| Crystal | Space group | System | Theory | Remark | Result | experiment |
|---|---|---|---|---|---|---|
| PbSnTe2 | P4/mmm | - | RPBE | doubtful: it includes the strain energy of another functional's geometry | formation enthalpy -0.33 eV atom⁻¹ | - |
| Mn2LaSi2 (1 0 1) surface | I4/mmm | 7.5 Å film | DFT-PBE | - | E_vac − EF 4.36 eV | - |
| ZrO2 (1 0 0) surface | P42/nmc | 5.4 Å film | DFT-PBE | - | conduction band minimum below the vacuum level 2.13 eV | ZrO2 (phase not stated): electron affinity = 2.07 eV |
| HgZnCd2Te4 | Cm | - | DFT-PBEsol | - | formation enthalpy -0.32 eV atom⁻¹ | - |